First-principles data

Calculations on a substitutional zirconium impurity at the tantalum site (Zr_{Ta}) in C15 V2Ta (No. 227) (site fraction 1/8) with revTPSS (remark: doubtful: it includes the strain energy of another functional's geometry) yield an energy of substitution of 0.67 eV.